Calculated properties

CS2 (space group P42/mnm, tetragonal), +1.5% biaxial strain in the (001) plane by DD-RSH-CAM -> calculated bandgap 6.01 eV
Cr5B3 (space group I4/mcm, tetragonal), +1.12% shear strain between [001] and [100] by GGA-PBEsol -> calculated bandgap 0.00 eV [measured: unstrained Cr5B3 (I4/mcm): band gap = 0 eV (metallic, no gap)]